{"formula": "Si4CGe3(11-20)", "sg": "P3m1, trigonal", "case": "film 5.5 angstroms in thickness", "xc": "DFT-r2SCAN", "calculated bandgap energy [eV]": 0.0}
{"formula": "Ga2Al2AsSb3", "sg": "Pmm2, orthorhombic", "xc": "DFT-r2SCAN", "lattice constant a [Å]": 4.271, "b-axis length [Å]": 8.543, "c-axis length [Å]": 6.027}
{"formula": "YScAsTe(11-20)", "sg": "R3m, rhombohedral", "case": "film 10.0 angstroms in thickness", "xc": "DFT-r2SCAN", "E_vac − E_F [eV]": 3.4}
{"formula": "MgO", "sg": "Fm-3m", "case": "As substituting for Mg, 1 in 27", "xc": "DFT-PBEsol", "remark": "doubtful", "net spin magnetisation per cell [μB]": 0.333, "maximum atom-resolved spin moment [μB]": 0.108}
{"formula": "Ti6Ga2C", "sg": "P-62m, hexagonal", "case": "point defect Ta_Ti (14-fold site), substituted fraction x = 1/18", "xc": "DFT-PBEsol", "density of states within about 0.4 eV of the Fermi energy [states/eV per atom]": 0.866}
{"formula": "Rh2InSn", "sg": "I4/mmm", "case": "(100) surface, 8.7 Å film", "xc": "DFT-r2SCAN", "density of states within about 0.2 eV of the Fermi energy [states/eV per atom]": 0.543}
{"formula": "VNi3", "sg": "P6_3/mmc, hexagonal", "xc": "HSEsol", "elastic stiffness c33 [GPa]": 450.6, "elastic stiffness c44 [GPa]": 78.29, "ν_VRH": 0.311, "longitudinal sound velocity v_l (polycrystalline) [km s⁻¹]": 6.749, "polycrystalline transverse sound velocity [km s⁻¹]": 3.534, "Debye temperature from elastic wave velocities [K]": 537.8}
{"formula": "CdZn5Se4S2", "sg": "P31m", "xc": "DFT-PBEsol", "remark": "doubtful", "average ε_∞": 6.945, "polarization-averaged long-wavelength refractive index": 2.635}